First-principles data

compound & case & method & remark & initial-state O 1s binding-energy shift (relative to its element's mean in the defect-free film) [eV] & initial-state O 1s binding-energy shift (relative to the same atom without the defect) [eV] \\
\hline
melt-quenched amorphous InGaZnO4 (quench rate 3 K/ps) & O atom (bonded to 2 In, 1 Ga and 1 Zn; 3.91 Å from the defect) at an O vacancy (charge 0; the missing O was bonded to 1 In, 1 Ga and 2 Zn; nearest metals Zn at 1.4 Å, Zn at 1.7 Å, In at 2.3 Å, Ga at 2.7 Å and Ga at 3.1 Å) & r²SCAN & not checked against measurements; a learned potential made the glass; includes a lasting rearrangement of the glass; with the core hole its sign may differ & 0.52 & 0.16 \\